Computed values

HSE06 on r2SCAN+rVV10 geometries gives Ge:ZrO2, tetragonal P42/nmc, 6.25% cation-site substitution, dopants ordered into adjacent cation planes in turn perpendicular to the polar-phase c axis (fully relaxed Zr30Ge2O64 supercell) (remark: not checked against measurements) an offset of the highest occupied level from that of the polar Pca2_1 phase, aligned at the anions of -0.19 eV and an anion-aligned conduction band edge, with the polar Pca21 phase's conduction band edge as zero of 0.17 eV.
HSE06 on r2SCAN+rVV10 geometries gives P42/nmc-phase Hf0.5Zr0.5O2 with 3.12% Y and 3.12% Ga cation substitution, compensated by vacancies on 1.56% of the O sites (stress-free, Hf15Zr15YGaO63 SQS supercell, one configuration) (remark: not checked against measurements) an offset of the highest occupied level from that of the polar Pca2_1 phase, aligned at the anions of -0.12 eV and an anion-aligned conduction band edge, with the polar Pca21 phase's conduction band edge as zero of 0.55 eV.